Simulation summary

Crystal & Space group & System & Functional & Remark & Result & measured \\
\hline
monoclinic zirconia & - & (C_O–Hᵢ) defect complex & PBE0 & C_O–H_i(+5) may not be converged & charge-state transition level (+5/+3) referenced to the VBM 2.66 eV & - \\
monoclinic Sr₃Ga₂P₄ & #15 & Ga_Sr, site 8f at 0.12 0.37 0.54 & DD-RSH-CAM & - & charge-state transition level (+1/-1) referenced to the VBM 0.63 eV; charge-state transition level (+1/-1) under the CBM 1.31 eV & - \\
half-Heusler TmPtSb & - & Te_Sb & r2SCAN with HSE06 band edges & 4f levels left out & charge-state transition level (+1/0) referenced to the VBM 0.61 eV; charge-state transition level (+1/0) under the CBM 0.00 eV & - \\
beta-calcium tetraborate & - & Dy_Ca & r2SCAN with HSE06 band edges & 4f levels left out & charge-state transition level (+1/-1) referenced to the VBM 6.13 eV; charge-state transition level (+1/-1) under the CBM 2.46 eV; charge-state transition level (-1/-2) referenced to the VBM 7.67 eV; charge-state transition level (-1/-2) under the CBM 0.92 eV & - \\
15R-ZnS & R3m & interstitial Zn & HSE06 hybrid DFT & - & charge-state transition level (+2/+1) referenced to the VBM 2.33 eV; charge-state transition level (+2/+1) under the CBM 1.10 eV; charge-state transition level (+1/0) referenced to the VBM 2.47 eV; charge-state transition level (+1/0) under the CBM 0.95 eV & - \\
2H-WS2 & P63/mmc & S on W's site & r2SCAN+rVV10 with HSE06 band edges & - & charge-state transition level (0/-1) referenced to the VBM 0.88 eV; charge-state transition level (0/-1) under the CBM 0.70 eV; charge-state transition level (-1/-2) referenced to the VBM 1.54 eV; charge-state transition level (-1/-2) under the CBM 0.03 eV & - \\
beta-bismuth niobate & - & Nbᵢ & DD-RSH-CAM & further charges may be stable & charge-state transition level (+1/0) referenced to the VBM 3.44 eV; charge-state transition level (+1/0) under the CBM 1.01 eV; charge-state transition level (0/-1) referenced to the VBM 3.85 eV; charge-state transition level (0/-1) under the CBM 0.60 eV & - \\
Ag₂Ta₄O₁₁ & R-3c, rhombohedral & substitutional samarium impurity at the silver site & HSE06 hybrid DFT & further charges may be stable; 4f levels left out & charge-state transition level (+2/+1) referenced to the VBM 4.13 eV; charge-state transition level (+2/+1) under the CBM 0.00 eV; charge-state transition level (+1/0) referenced to the VBM 4.13 eV; charge-state transition level (+1/0) under the CBM 0.00 eV & - \\
orthorhombic Sr₃AlP₃ & #64 & P_Al & DD-RSH-CAM & - & charge-state transition level (+2/0) referenced to the VBM 1.12 eV; charge-state transition level (+2/0) under the CBM 0.88 eV; charge-state transition level (0/-1) referenced to the VBM 1.85 eV; charge-state transition level (0/-1) under the CBM 0.16 eV; charge-state transition level (-1/-2) referenced to the VBM 1.99 eV; charge-state transition level (-1/-2) under the CBM 0.02 eV & - \\
monoclinic ZrGe₂O₆ & #15 & V_O, site 8f at 0.13 0.49 0.95 & r2SCAN with HSE06 band edges & - & charge-state transition level (+2/0) referenced to the VBM 3.01 eV; charge-state transition level (+2/0) under the CBM 3.04 eV; charge-state transition level (0/-1) referenced to the VBM 4.92 eV; charge-state transition level (0/-1) under the CBM 1.13 eV; charge-state transition level (-1/-2) referenced to the VBM 4.98 eV; charge-state transition level (-1/-2) under the CBM 1.07 eV & - \\
Si2(CN2)N2 & Aea2 & Sn on C's site & DD-RSH-CAM & - & charge-state transition level (+3/+2) referenced to the VBM 0.81 eV; charge-state transition level (+3/+2) under the CBM 6.65 eV; charge-state transition level (+2/+1) referenced to the VBM 1.50 eV; charge-state transition level (+2/+1) under the CBM 5.96 eV; charge-state transition level (+1/0) referenced to the VBM 1.81 eV; charge-state transition level (+1/0) under the CBM 5.65 eV & - \\
chalcopyrite-type CuPN₂ & - & Ca_Cu & HSE06 hybrid DFT & - & charge-state transition level (+1/0) referenced to the VBM 3.23 eV; charge-state transition level (+1/0) under the CBM 0.05 eV & - \\
cubic rubidium hexachloroplatinate & #225 & Ptᵢ & r2SCAN+rVV10 with HSE06 band edges & further charges may be stable & charge-state transition level (+4/+2) referenced to the VBM 0.16 eV; charge-state transition level (+4/+2) under the CBM 3.00 eV; charge-state transition level (+2/+1) referenced to the VBM 1.45 eV; charge-state transition level (+2/+1) under the CBM 1.71 eV; charge-state transition level (+1/0) referenced to the VBM 1.71 eV; charge-state transition level (+1/0) under the CBM 1.44 eV & - \\
diamond cubic Si & Fd-3m & interstitial Cu & r2SCAN meta-GGA & - & charge-state transition level (+1/0) referenced to the VBM 0.65 eV & Si (Fd-3m): defect level below the conduction band 0.15 eV (for Cu, donor, interstitial Cu) \\
alpha-zirconium diiodide & - & Se_I, site 2e at 0.95 0.25 0.65 & HSE06 hybrid DFT & - & charge-state transition level (0/-1) referenced to the VBM 0.63 eV; charge-state transition level (0/-1) under the CBM 0.02 eV & - \\
orthorhombic Sr₃TeS₂ & #71 & N_S & r2SCAN+rVV10 with HSE06 band edges & - & charge-state transition level (+1/0) referenced to the VBM 0.19 eV; charge-state transition level (+1/0) under the CBM 2.45 eV; charge-state transition level (0/-1) referenced to the VBM 1.02 eV; charge-state transition level (0/-1) under the CBM 1.62 eV & - \\
chalcopyrite magnesium germanium phosphide & - & Sb_Ge & HSE06 hybrid DFT & - & charge-state transition level (+1/0) referenced to the VBM 1.77 eV; charge-state transition level (+1/0) under the CBM 0.33 eV; charge-state transition level (0/-1) referenced to the VBM 1.88 eV; charge-state transition level (0/-1) under the CBM 0.22 eV & - \\
tetragonal Ca₄Bi₂O & #139 & C_Bi & HSE06 hybrid DFT & - & charge-state transition level (0/-1) referenced to the VBM 0.10 eV; charge-state transition level (0/-1) under the CBM 1.32 eV & - \\
monoclinic Na₂BeB₂O₅ & #15 & Be_B & HSE06 hybrid DFT & further charges may be stable & charge-state transition level (0/-1) referenced to the VBM 1.73 eV; charge-state transition level (0/-1) under the CBM 5.03 eV & - \\
α-zinc pyrovanadate & - & Zn_V & r2SCAN with HSE06 band edges & further charges may be stable & charge-state transition level (+2/+1) referenced to the VBM 1.56 eV; charge-state transition level (+2/+1) under the CBM 2.48 eV; charge-state transition level (+1/0) referenced to the VBM 1.75 eV; charge-state transition level (+1/0) under the CBM 2.28 eV; charge-state transition level (0/-2) referenced to the VBM 2.16 eV; charge-state transition level (0/-2) under the CBM 1.87 eV & - \\
monoclinic In₂Te₂Se & #9 & Co_In, site 4a at 0.05 0.26 0.51 & r2SCAN+rVV10 with HSE06 band edges & - & charge-state transition level (0/-1) referenced to the VBM 0.35 eV; charge-state transition level (0/-1) under the CBM 1.33 eV & - \\
MgSiP2 & Pna21 & interstitial P & r2SCAN with HSE06 band edges & further charges may be stable & charge-state transition level (+3/+2) referenced to the VBM 0.41 eV; charge-state transition level (+3/+2) under the CBM 2.14 eV; charge-state transition level (+2/+1) referenced to the VBM 0.49 eV; charge-state transition level (+2/+1) under the CBM 2.05 eV; charge-state transition level (+1/0) referenced to the VBM 1.02 eV; charge-state transition level (+1/0) under the CBM 1.52 eV & - \\
half-Heusler ScPdSb & #216 & O_Sb & r2SCAN with HSE06 band edges & - & charge-state transition level (0/-1) referenced to the VBM 0.02 eV; charge-state transition level (0/-1) under the CBM 0.45 eV & - \\
triclinic Y₄Zr₃O₁₂ & #2 & V_Y, site 2i at 0.3 0.13 0.61 & HSE06 hybrid DFT & further charges may be stable & charge-state transition level (-1/-3) referenced to the VBM 1.70 eV; charge-state transition level (-1/-3) under the CBM 4.13 eV & - \\